First-principles data

[r²SCAN] underdense amorphous InGaZnO4 of density 5.24 g/cm³, In atom (bonded to 5 O at 2.04 to 2.20 Å), melt-quench model no. 7, without defects (remark: such values missed their lab check, which had only other elements; a learned potential made the glass; the sign means little, as η is near 1): quadrupole coupling constant C_Q of ¹¹⁵In = -198 MHz, electric field gradient asymmetry parameter = 0.96